## barium indium oxide Ba2In2O5 [Ima2, No. 46], magnesium dopant on an indium site, site 4b at 0.25 0.56 0.03
r2SCAN with HSE06 band edges results
remark: further charges may be stable
emission FWHM at room temperature for electron capture in charge state 0: 0.57 eV

## strontium platinum zinc silicide Sr2Pt3ZnSi4 [P-4m2, No. 115], neutral silicon vacancy, site 2g at 0 0.5 0.87, Si-rich
r2SCAN results
defect formation energy without geometry optimisation: 2.15 eV
change in total magnetic moment: 0.0 Bohr magnetons

## Sc4RhPt2Zn [R-3m], (01-12) surface, ending in RhZn over 2 Sc
r2SCAN results
E_vac − EF: 3.9 eV

## AgIn3As2Te2 [P-4m2]
r2SCAN+rVV10 results
density of states at the Fermi energy including spin-orbit interaction: 0.00 per eV per atom

## Sb2O3 [Pccn], Te on Sb's site
r2SCAN with HSE06 band edges results
zero-phonon line for hole capture in charge state -3: 1.88 eV
dFC (hole capture, initial charge state -3): 0.76 eV
mean phonon energy ħω for hole capture at q = -3: 46 meV
crossing-point barrier for nonradiative multiphonon hole capture by the center in charge state -3: 0.41 eV
peak photon energy emitted if hole capture by the -3 charge state is radiative: 1.12 eV
PL FWHM (300 K, hole capture, initial charge -3): 0.52 eV

## WO3 [P21/c], interstitial Fe
HSE06 results
remark: further charges may be stable
E(4+/3+) - E_VBM: 0.19 eV
E_CBM - E(4+/3+): 2.87 eV
E(3+/2+) - E_VBM: 2.10 eV
E_CBM - E(3+/2+): 0.96 eV
E(2+/1+) - E_VBM: 2.44 eV
E_CBM - E(2+/1+): 0.62 eV

## calcium magnesium arsenide Ca2MgAs2 [Cmc21, No. 36], aluminum dopant on a magnesium site, in the growth that favours it most
r2SCAN+rVV10 with HSE06 band edges results
defect formation energy of the +1 charge state for EF at the valence band edge: -0.82 eV
defect formation energy of the 0 charge state for EF at the valence band edge: 1.06 eV
defect formation energy of the -1 charge state for EF at the valence band edge: 3.29 eV

## Ge(SeO3)2 [P21/c], Cl on O's site, site 4e at 0.29 0.71 0.59
HSE06 results
E(1+/0) - E_VBM: 2.85 eV
E_CBM - E(1+/0): 2.98 eV
E(0/1-) - E_VBM: 4.08 eV
E_CBM - E(0/1-): 1.75 eV

## Li2CeMnCl8 [P2/m]
r2SCAN+U+rVV10 results
magnetization M: 0.4 μB per atom

## (105)-oriented Cu2MgSiS4 surface [I-42m, No. 121], S termination above Cu, Si, S and S and, on the other side, Cu termination above S and Mg
r2SCAN results
avg. surface energy γs: 0.58 J/m^2
energy of the lowest unoccupied surface state below the CBM: 0.79 eV
directionally averaged mean tensile surface stress f: 0.1 N/m

## TiAs2O7 [C2/c, No. 15], titanium vacancy
r2SCAN with HSE06 band edges results
remark: further charges may be stable
number of unpaired electrons per defect of charge +4: 0.00
number of unpaired electrons per defect of charge +2: 0.00
number of unpaired electrons per defect of charge 0: 0.00
number of unpaired electrons per defect of charge -2: 2
number of unpaired electrons per defect of charge -4: 0.00

## Bi2GeS4 [R-3m, No. 166], sulfur vacancy, site 6c at 0 0 0.13
HSE06 results
remark: further charges may be stable; By its imaginary polar vibration the perfect crystal would distort at 0 K, and these numbers are for the undistorted form
E(2+/0) - E_VBM: 1.20 eV
E_CBM - E(2+/0): 0.02 eV